Computed values

trigonal LaRh2P2 (space group P3_221, trigonal), neutral native P interstitial, 30-atom cell, from the pure elements by r2SCAN+SOC (remark: doubtful: it includes the strain energy of another functional's geometry) => energy of formation 1.55 eV
trigonal HfLi3AuHg (space group P3m1, trigonal) by MACE-MPA-0 (machine-learned potential) => Voigt–Reuss–Hill shear modulus 14.00 GPa, Hill-averaged Young's modulus 37.49 GPa, ω_max(Γ) of the simulation cell 346.7 cm^-1, νH 0.339, longitudinal wave velocity of the polycrystalline aggregate 2.538 km/s, transverse elastic wave velocity in the polycrystal 1.253 km/s
tetragonal Ca2PdNi3As4 (space group P-4m2, tetragonal), In dopant on a Pd site, 1 in 4 by PET-OMat-S (machine-learned potential) => substitutional energy 1.31 eV
Cs2MoOCl5 (space group I4mm), (100) surface, 14.3 Å film by MACE-MPA-0 (machine-learned potential) => surface energy per unit area 0.07 J/m^2
NdNi2B2C (space group I4/mmm), neutral Nd vacancy, 30-atom cell by BEEF-vdW => M_tot per cell 13.29 μB, largest atomic spin magnetic moment 2.975 μB
triclinic La4Co3NiO10 (space group P-1, triclinic) by r2SCAN meta-GGA => largest atomic spin magnetic moment 2.502 μB
tetragonal Rh3Al (space group I4/mmm, tetragonal), Ge dopant on an Al site, 1 in 8 by HSE06 hybrid DFT => substitutional energy 0.91 eV
cubic ZnIn2 (space group Fm-3m, cubic), Tl dopant on an In site, 1 in 16 by r2SCAN meta-GGA => substitutional energy 0.33 eV